DFT results

Task: estimate the optB88-vdW//rev-vdW-DF2 result for BBr2* → BBr* + Br* on W(110) (remark: the same calculation in rev-vdW-DF2 missed its lab check).
Answer: energy barrier for the surface reaction from the adsorbed initial state 0.00 eV

Task: estimate the rev-vdW-DF2 result for the reaction H2* → 2 H* on Al/Ni-terminated NiAl(110) precovered with 14.9 H per nm² (0.94 nm² cell) (remark: this method missed its lab check on clean surfaces' barriers; DFT didn't follow the whole path).
Answer: energy barrier for the surface reaction from the adsorbed initial state 0.42 eV and transition-state level on the energy profile, with the gas-phase reactant as zero 0.32 eV

Task: estimate the r²SCAN+rVV10//rev-vdW-DF2 result for the reaction MoH2Cp2* → MoH2(Cp)* + (Cp)* on Mo(110) precovered with 1.7 (Cp) per nm² (1.75 nm² surface supercell) (remark: the same calculation in rev-vdW-DF2 missed its lab check on clean surfaces' barriers; an adsorbate's ring lies on the surface, and has nearly left its metal).
Answer: energy barrier for the surface reaction from the adsorbed initial state 0.33 eV

Q: What does optB88-vdW//rev-vdW-DF2 give for Ir(chd)* → Ir(cyclo[CH2CHCHCHCHCH])* + H* on Ir(100) (chd: 1,3-cyclohexadiene) (remark: the same calculation in rev-vdW-DF2 missed its lab check)?
A: The energy barrier for the surface reaction from the adsorbed initial state is 0.57 eV.

Q: What does optB88-vdW//rev-vdW-DF2 give for the dissociation of adsorbed CH2OH into adsorbed CH2 and OH on the Al-terminated Ni2Al3(10-11) surface (remark: the same calculation in rev-vdW-DF2 missed its lab check)?
A: The energy barrier for the surface reaction from the adsorbed initial state is 0.52 eV.

Q: What does r²SCAN+rVV10//rev-vdW-DF2 give for the reaction TiCl4* → TiCl3* + Cl* on Al-terminated γ-TiAl(110) precovered with 3.7 CH3CH(CH2)CH3 per nm² (1.37 nm² surface supercell) (remark: the same calculation in rev-vdW-DF2 missed its lab check on clean surfaces' barriers; the layer rearranges into a higher form than its reference, and a lower one may exist; the barrier may be too high, as the path starts above the reactants' lowest state; the surface itself rearranges; may include a further rebuilding of the surface; the slab's lower magnetic state isn't used)?
A: The energy barrier for the surface reaction from the adsorbed initial state is 0.55 eV.

Q: What does rev-vdW-DF2 give for the reaction SiH3CH3* → CH3* + SiH3* on Si-terminated tetragonal WSi2(112) precovered with 18.5 W per nm² (1.24 nm² cell) (remark: this method missed its lab check on clean surfaces' barriers; an adsorbed state may be short-lived; it may split as it lands; the layer is metastable; only an estimate, as no saddle converged; further bonds break past the saddle)?
A: The energy barrier for the surface reaction from the adsorbed initial state is 0.03 eV.

Q: What does r²SCAN+rVV10//rev-vdW-DF2 give for the surface reaction TiBr4(ad) → TiBr3(ad) + Br(ad) on the Si termination of C54-TiSi2(111) in the presence of 17.6 preadsorbed H atoms per nm² (1.36 nm² surface supercell) (remark: the same calculation in rev-vdW-DF2 missed its lab check on clean surfaces' barriers; the surface itself rearranges; an adsorbed state may be short-lived; the layer has a lower arrangement that the search missed; the search may have missed a lower arrangement of the layer; may include a further rebuilding of the surface)?
A: The energy barrier for the surface reaction from the adsorbed initial state is 0.72 eV.

Task: estimate the optB88-vdW//rev-vdW-DF2 result for the decomposition of SiH2I* to SiHI* and H* on the Sc/Si-terminated (010) surface of ScSi indexed with c < a < b (remark: the same calculation in rev-vdW-DF2 missed its lab check; a bond is so stretched that an adsorbate may be little more than its pieces; the barrier may be far too high, as the path may not begin at the reactant's lowest pose; only an estimate, as no saddle converged; a reactant or product has no intact minimum).
Answer: energy barrier for the surface reaction from the adsorbed initial state 0.31 eV

Q: What does rev-vdW-DF2 give for the dissociation of adsorbed HfNI2 into adsorbed HfI2 and N on Hf/N-terminated HfN(100) (remark: this method missed its lab check)?
A: The energy barrier for the surface reaction from the adsorbed initial state is 3.16 eV.

Task: estimate the r²SCAN+rVV10//rev-vdW-DF2 result for Si2H6* → SiH3SiH2* + H* on Rh(111) precovered with 11.9 F/nm² (1.01 nm² surface supercell) (remark: the same calculation in rev-vdW-DF2 missed its lab check on clean surfaces' barriers; an adsorbed state may be short-lived; it may split as it lands; the saddle has no imaginary mode on a rigid slab; the slab's lower magnetic state isn't used; a reactant or product has no intact minimum).
Answer: energy barrier for the surface reaction from the adsorbed initial state 0.14 eV

Task: estimate the rev-vdW-DF2 result for the reaction Al(CH3)3* → Al(CH3)2* + CH3* on Al/Rh-terminated RhAl(110) precovered with 15.8 Al per nm² (1.01 nm² cell) (remark: this method missed its lab check on clean surfaces' barriers; the surface itself rearranges).
Answer: energy barrier for the surface reaction from the adsorbed initial state 0.08 eV, reverse activation barrier from the separately adsorbed products 0.24 eV and transition-state level on the energy profile, with the gas-phase reactant as zero -1.04 eV

Task: estimate the r²SCAN+rVV10//rev-vdW-DF2 result for the reaction TaBr* → Ta* + Br* on Al-terminated Al3Ta(110) precovered with 9.3 C per nm² (1.4 nm² cell) (remark: the same calculation in rev-vdW-DF2 missed its lab check on clean surfaces' barriers; the surface itself rearranges; an adsorbed state may be short-lived; the layer has a lower arrangement that the search missed; the search may have missed a lower arrangement of the layer; may include a further rebuilding of the surface).
Answer: energy barrier for the surface reaction from the adsorbed initial state 1.52 eV

Q: What does rev-vdW-DF2 give for the reaction AlH3(N(CH3)3)* → AlH3* + N(CH3)3* on Al/Sc-terminated Al3Sc(111) precovered with 2.5 Me-amd per nm² (2.03 nm² cell, Me-amd: N,N'-dimethylacetamidinate) (remark: this method missed its lab check on clean surfaces' barriers; the layer rearranges into a higher form than its reference, and a lower one may exist; it may split as it lands; only an estimate, as no saddle converged)?
A: The energy barrier for the surface reaction from the adsorbed initial state is 0.53 eV.

Task: estimate the r²SCAN+rVV10//rev-vdW-DF2 result for the reaction Si2H6* → 2 SiH3* on Si-terminated NiSi2(111) precovered with 7.8 CO per nm² (1.15 nm² surface supercell) (remark: the same calculation in rev-vdW-DF2 missed its lab check on clean surfaces' barriers; the surface itself rearranges; the layer rearranges into a lower form than its reference; the layer has a lower arrangement that the search missed; counts from the reactant's rearranged layer; the top may be too high, as its layer is in a higher form than the reactant's; the layer is metastable).
Answer: energy barrier for the surface reaction from the adsorbed initial state 1.43 eV

Task: estimate the r²SCAN+rVV10//rev-vdW-DF2 result for the reaction Ru(C6H6)(chd)* → Ru(cyclo[CH2CHCHCHCHCH])(C6H6)* + H* on Al-terminated RuAl(100) precovered with 16.1 H per nm² (1.61 nm² cell, chd: 1,3-cyclohexadiene) (remark: the same calculation in rev-vdW-DF2 missed its lab check on clean surfaces' barriers; DFT didn't follow the whole path).
Answer: energy barrier for the surface reaction from the adsorbed initial state 2.12 eV